Simulation summary

beta-silicon nitride, Si antisite on the N site, N site surrounded by 3 Si atoms averaging 1.73 Å away, m_tot(q = +2) = 1 μB, m_tot(q = +1) = 0 μB by DD-r2SCAN -> transition level above valence band (+2/+1) 0.74 eV, transition level below conduction band (+2/+1) 6.21 eV
S divacancy (both sites in one atomic plane) in a puckered SnS monolayer in vacuum by rev-vdW-DF2 (remark: the same atoms are lower as another defect; one charge is never the lowest in HSE06 (negative U); such values missed their lab check) -> transition level above valence band (+1/0) 0.51 eV, transition level below conduction band (+1/0) 1.00 eV, transition level relative to the vacuum level (+1/0) -4.28 eV